{"compound": "SrYAgTe3", "space_group": "Cmcm", "method": "HSE12s+SOC", "computed E_gap [eV]": 1.2}
{"compound": "ScAgTiS4", "space_group": "Imma", "method": "r2SCAN+rVV10", "atomic volume [Å^3/atom]": 20}
{"compound": "TlAlS2", "space_group": "I-4m2", "method": "B3PW91", "computed E_gap [eV]": 2.7}
{"compound": "CaYCuS3", "space_group": "C2/m", "method": "DSH", "computed E_gap [eV]": 2.3}
{"compound": "NaCuC2", "space_group": "P4/mmm", "system": "uniaxially strained by +1% along [100], zero transverse strain", "method": "r²SCAN", "remark": "doubtful", "average ε∞": 4.505, "orientationally averaged refractive index in the long-wavelength limit": 2.123}
{"compound": "B4 zinc(II) oxide", "system": "[1-100], [11-20] shear strain component = +3.6%", "method": "GGA-PBEsol", "computed smallest direct gap [eV]": 0.680, "experimental value": "unstrained ZnO (wurtzite, P63mc): band gap 3.35 eV (300 K, direct)"}
{"compound": "GaAl2B2N5", "space_group": "Cm", "method": "MS1", "remark": "doubtful", "orientationally averaged effective hole mass (harmonic average) [m_0]": 0.814}
{"compound": "Ag6P2O6SeS", "space_group": "R3", "method": "r²SCAN", "remark": "without LO-TO splitting", "highest-frequency Γ mode without LO–TO splitting [cm⁻¹]": 1057}
{"compound": "HfZr2As4", "space_group": "I-42d", "method": "GGA-PBEsol", "atomic volume [Å^3/atom]": 19}
{"compound": "L21-TiNi2Al", "method": "rVV10", "remark": "without LO-TO splitting", "highest-frequency Γ mode without LO–TO splitting [cm⁻¹]": 312}
{"compound": "CuInSn", "space_group": "P4_2/mmc", "method": "HSE", "remark": "without LO-TO splitting", "highest-frequency Γ mode without LO–TO splitting [cm⁻¹]": 163}
{"compound": "Rb2MgGeTe4", "space_group": "I-42m", "method": "TM", "atomic volume [Å^3/atom]": 34}
{"compound": "CoNiCu4", "space_group": "P2/m", "method": "PBEsol+SOC", "total magnetic moment per atom [μB/atom]": 0.3}
{"compound": "In4As2PSb", "space_group": "I-4", "system": "+2% biaxial strain in the (001) plane", "method": "PET-MAD-S 1.6 (machine-learned potential)", "lowest optical phonon frequency at Γ (imaginary shown as negative) [cm⁻¹]": 54.26}
{"compound": "Mg3BN3", "space_group": "P4/mmm", "system": "+1.2% uniaxial strain along [110]", "method": "PET-OMat-S (machine-learned potential)", "average lattice thermal conductivity at 300 K [W/(m·K)]": 12.04, "basal-plane (⊥ c) lattice thermal conductivity at T = 300 K [W/(m·K)]": 13.69, "c-axis lattice thermal conductivity at 300 K [W/(m·K)]": 8.756, "orientation-averaged phonon thermal conductivity at 300 K for isotopically pure material [W/(m·K)]": 12.36}
{"compound": "SrZn4Pd", "space_group": "P-6m2", "method": "r2SCAN+SOC", "ΔHf [eV atom⁻¹]": -0.4}